First-principles data

subsurface interstitial S under the stepped Ir(211) surface, 1.4 S atoms/nm², most stable site up to 2.15 Å deep by BEEF-vdW on rescaled rev-vdW-DF2 geometries (remark: the same calculation in rev-vdW-DF2 missed its lab check on pure metals; a host atom moved far off its site) -> E$_{abs}$ (S reference: H$_{2}$S(g) − H$_{2}$(g), exothermic if < 0) 1.70 eV, energy relative to adsorbed S 3.99 eV
interstitial boron just below the ruthenium (10-10) surface, 1.4 B/nm², most stable site at a depth of 2.15–4.3 Å by BEEF-vdW on rescaled rev-vdW-DF2 geometries (remark: the same calculation in rev-vdW-DF2 missed its lab check on pure metals) -> formation energy of absorbed B from gas-phase BH$_{3}$ with 3/2 H$_{2}$(g) as by-product (negative means exothermic) 0.00 eV, energy relative to adsorbed B 1.10 eV
subsurface interstitial Cl under the Co/Si-terminated CoSi2(110) surface, 1.2 Cl atoms/nm², most stable site 2.15 to 4.3 Å deep by rev-vdW-DF2 (remark: this method missed its lab check on pure metals; metastable, as a structure with a displaced host atom lies over 1 eV lower) -> ΔE$_{abs}$(Cl) vs. HCl(g) − ½ H$_{2}$(g) (< 0 exothermic) 4.68 eV, energy relative to adsorbed Cl 5.77 eV
Al-terminated θ-CuAl$_{2}$(001) with subsurface interstitial H, H: 1.4 at./nm², strongest-binding site ≤ 2.15 Å deep by BEEF-vdW on rescaled rev-vdW-DF2 geometries (remark: the same calculation in rev-vdW-DF2 missed its lab check on pure metals) -> dissolution energy of hydrogen (reference: 0.5 H$_{2}$ gas, negative means exothermic) 0.60 eV, energy relative to adsorbed H 0.61 eV